Simulation summary

| Formula | Symmetry | Case | Theory | Remark | Result |
|---|---|---|---|---|---|
| LaBiIn2O6 | P-6m2 | - | HSE06 | - | formation energy -1.98 eV/atom |
| C6H4Br2S | P2_1/c, #14 | under an applied pressure of 0.5 GPa | LDA | - | hole mass (harmonic mean over directions) 2.243 m_e |
| wolframite InNbO4 | - | - | PBEsol | - | mean electron effective mass 1.09 m_e |
| Sc6As4TeS | C2/m, #12 | ε = +2% along [001], all other strain components zero | PET-MAD-S 1.6 (machine-learned potential) | - | energy relative to the unstrained cell 3.891 meV/atom; uniaxial stress, positive in tension 2.924 GPa |
| Y4C3 | I-43d, #220 | under an applied pressure of 4.5 GPa | mTASK | - | hole mass (harmonic mean over directions) 0.209 m_e |
| ScPd2Ni | P4/mmm, #123 | ferromagnetically ordered | r²SCAN | doubtful: it includes the strain energy of another functional's geometry | formation energy -0.68 eV/atom |
| Co2PtNi | P4/mmm, #123 | - | PBEsol | - | formation energy -0.06 eV/atom |
| KMnVF6 | P312, #149 | - | SCAN0 | - | net magnetic moment 0.78 μB/atom |
| IrRh2Fe3Pd2 | Fmmm, #69 | - | MACE-MPA-0 (machine-learned potential) | - | volume 14.1 Å³/atom |
| ScAuSn | P-62m, #189 | - | r2SCAN+SOC | - | density of states within about 0.2 eV of the Fermi level 0.414 states/eV per atom |
| GeBiSbSe4 | - | nanosheet | PBEsol | doubtful | hole mass (harmonic mean over directions) 0.435 m_e |
| TiNiZn5 | P4/mmm, #123 | (001) biaxial strain, ε = +1.6% | r²SCAN | - | volume 14.6 Å³/atom |